Simulation summary

1. HgAlGaSe4 (space group I-4): GGA-PBEsol hole mass (harmonic mean over directions) 0.288 m_e
2. Li2TaNbO6 (space group R3): GGA-PBEsol hole mass (harmonic mean over directions) 2.099 m_e
3. CdZnGe2O6 (space group R3): GGA-PBEsol (remark: doubtful) hole mass (harmonic mean over directions) 2.843 m_e
4. gahnite (zinc aluminate), +3% biaxial strain in the (001) plane: GGA-PBE (remark: doubtful) hole mass (harmonic mean over directions) 0.939 m_e
5. MoSeTe, isolated sheet, +0.75% uniaxial strain in its plane, at right angles to a shortest lattice vector: GGA-PBEsol hole mass (harmonic mean over directions) 0.803 m_e
6. LuAl3O6 (space group R3), +2.25% biaxial strain in the (11-20) plane, other dimensions held: PBE+D3 (remark: doubtful) hole mass (harmonic mean over directions) 2.499 m_e
7. CsBaI3 (cesium barium iodide) (space group Pm-3m): GGA-PBEsol (remark: doubtful) hole mass (harmonic mean over directions) 1.445 m_e
8. PbZn5S6 (lead zinc sulfide) (space group P3m1): MS2 hole mass (harmonic mean over directions) 0.570 m_e